Simulation summary

## Nb(110) whose terrace holds 3.3 Br atoms per nm², etch step *NbBr2 + *Br → NbBr3(g) (the Nb is an adatom, and takes Br from the terrace), 1.23 nm² cell
transition-state theory on RPBE//r2SCAN+rVV10 results
remark: not checked against measurements; the products lie above the transition state
log10 k for crossing the barrier at 25 °C (k in s⁻¹): 6.3
log10 k for crossing the barrier at 250 °C (k in s⁻¹): 9.2
log10 k for crossing the barrier at 600 °C (k in s⁻¹): 10.7

## otherwise hydrogen-terminated Si(001) 2x1 surface, reaction Cl* + H* → HCl(g) (recombinative desorption) with one atom from each of two neighbouring top atoms that aren't dimerised (GeH-Cl and GeH-H), 2.36 nm² cell
transition-state theory on r2SCAN+rVV10 results
remark: this method missed its lab check on barriers; a higher saddle may lie on the way; a lower path may exist; the surface rearranged as it relaxed
log10 k (k in s⁻¹) at 400 °C: 0.7
log10 k (k in s⁻¹) at 600 °C: 3.5
log10 k (k in s⁻¹) at 800 °C: 5.3
log10 k (k in s⁻¹) at 1000 °C: 6.5

## H-covered Si(001)-2×1, with its top two layers of Ge, reaction H* + H* → H2(g) (recombinative desorption) at the two atoms of one dimer (Ge-H and Ge-H), 2.36 nm² cell
transition-state theory on RPBE//r2SCAN+rVV10 results
remark: r2SCAN+rVV10 missed its lab check on barriers; a higher saddle may lie on the way; a lower path may exist; other bonds change too; the surface rearranged as it relaxed
log10 k (k in s⁻¹) at 400 °C: -1.0
log10 k (k in s⁻¹) at 600 °C: 2.4
log10 k (k in s⁻¹) at 800 °C: 4.5
log10 k (k in s⁻¹) at 1000 °C: 6.0

## SiO2(101) surface (α-cristobalite) bearing 4.9 OH/nm² as single silanols, reaction O-Zr(NMe2)3* → O-ZrH(NMe2)2* + MeN=CH2 (β-hydride elimination; following O-H* + Zr(NMe2)4 → O-Zr(NMe2)3* + HNMe2; the grafted Zr is bonded to one O and one OH of the surface), 1.63 nm² cell
transition-state theory on RPBE//r2SCAN+rVV10 results
remark: not checked against measurements; the products lie above the transition state
log10 k (k in s⁻¹) at 100 °C: -9.7
log10 k (k in s⁻¹) at 200 °C: -5.1
log10 k (k in s⁻¹) at 300 °C: -2.0
log10 k (k in s⁻¹) at 400 °C: 0.1

## Ge(100)-(2×1):H, one H per surface dimer atom, reaction Ge-H* + BCl3 → Ge-BCl2* + HCl (ligand exchange on a hydrogen-ended surface), 1.28 nm² cell
transition-state theory on ωB97M-V//r2SCAN+rVV10 results
remark: not checked against measurements
log10 of the rate constant in s⁻¹ from the adsorbed state at 300 °C: 0.1
log10 of the rate constant in s⁻¹ from the adsorbed state at 400 °C: 2.1

## Si(001)-2x1:H containing one surface C atom, placed at the closest like site that is not a bonded neighbour of the reaction site, reaction H* + H* → H2(g) (recombinative desorption) at neighbouring atoms of two dimers in one row (Si-H and Si-H), 2.36 nm² cell
transition-state theory on rev-vdW-DF2//r2SCAN+rVV10 results
remark: r2SCAN+rVV10 missed its lab check on barriers
log10 k (k in s⁻¹) at 400 °C: -1.4
log10 k (k in s⁻¹) at 600 °C: 2.2
log10 k (k in s⁻¹) at 800 °C: 4.4
log10 k (k in s⁻¹) at 1000 °C: 5.9

## β-Si3N4(0001) with 6.0 × 10¹⁴ NH2/cm² and 6.0 × 10¹⁴ NH/cm², etch step (*N)2(*NH)SiH + HF(g) + H2O(g) → (*N)2(*NH)SiF + H2(g) + H2O(g) (HF replacing H, with H2O as the proton's relay), 1.50 nm² cell
transition-state theory on RPBE//r2SCAN+rVV10 results
remark: r2SCAN+rVV10 missed its lab check on barriers; a higher saddle may lie on the way
log10 of the rate constant in s⁻¹ for reaction from the adsorbed state at 25 °C: -19.3
log10 of the rate constant in s⁻¹ for reaction from the adsorbed state at 250 °C: -5.6
log10 of the rate constant in s⁻¹ for reaction from the adsorbed state at 600 °C: 1.7

## α-phase Al2O3(0001) surface after hydroxylation, with an areal density of bridging OH of 15.3 nm⁻², reaction O-HfCl3* + H2O → O-HfCl2(OH)* + HCl (co-reactant's ligand exchange; following O-H* + HfCl4 → O-HfCl3* + HCl; the grafted Hf is bonded to one O and two OH of the surface), 1.37 nm² cell
transition-state theory on rev-vdW-DF2//r2SCAN+rVV10 results
remark: r2SCAN+rVV10 missed its lab check on barriers; the products lie above the transition state
log10 of the rate constant in s⁻¹ from the adsorbed state at 300 °C: 8.3
log10 of the rate constant in s⁻¹ from the adsorbed state at 400 °C: 9.0

## Ru(0001) whose terrace holds 8.9 O atoms per nm², etch step *RuO2 + *O → RuO3(g) (the Ru is an adatom, and takes O from the terrace), 1.01 nm² cell
transition-state theory on RPBE//r2SCAN+rVV10 results
remark: not checked against measurements; the products lie above the transition state
log10 k for crossing the barrier at 25 °C (k in s⁻¹): 5.2
log10 k for crossing the barrier at 250 °C (k in s⁻¹): 8.6
log10 k for crossing the barrier at 600 °C (k in s⁻¹): 10.5

## hydroxylated hexagonal La2O3(0001) (10.0 OH nm⁻²), reaction O-H* + O-HfCl3* → (O)2HfCl2* + HCl (later ligand exchange; following O-H* + HfCl4 → O-HfCl3* + HCl; the grafted Hf is bonded to one O and two OH of the surface), 1.20 nm² cell
transition-state theory on ωB97M-V//r2SCAN+rVV10 results
remark: r2SCAN+rVV10 missed its lab check on barriers; a lower path may exist; the products lie above the transition state; the saddle may be that of another motion
log10 k (k in s⁻¹) at 100 °C: -10.8
log10 k (k in s⁻¹) at 200 °C: -5.5
log10 k (k in s⁻¹) at 300 °C: -2.1
log10 k (k in s⁻¹) at 400 °C: 0.3

## W(110) whose terrace holds 0.9 O atoms per nm², etch step *WO2 + *O → WO3(g) (the W is an adatom, and takes O from the terrace), 1.13 nm² cell
transition-state theory on RPBE//r2SCAN+rVV10 results
remark: not checked against measurements; a higher saddle may lie on the way; the products lie above the transition state
log10 k for crossing the barrier at 25 °C (k in s⁻¹): -7.5
log10 k for crossing the barrier at 250 °C (k in s⁻¹): 1.4
log10 k for crossing the barrier at 600 °C (k in s⁻¹): 6.2

## Mo(110) whose terrace holds 3.6 I atoms per nm², etch step *MoI2 + *I → MoI3(g) (the Mo is an adatom, and takes I from the terrace), 1.12 nm² cell
transition-state theory on r2SCAN+rVV10 results
remark: not checked against measurements; a higher saddle may lie on the way; another form of the site takes a further ligand with no barrier; the products lie above the transition state
log10 k for crossing the barrier at 25 °C (k in s⁻¹): 8.7
log10 k for crossing the barrier at 250 °C (k in s⁻¹): 10.2
log10 k for crossing the barrier at 600 °C (k in s⁻¹): 11.1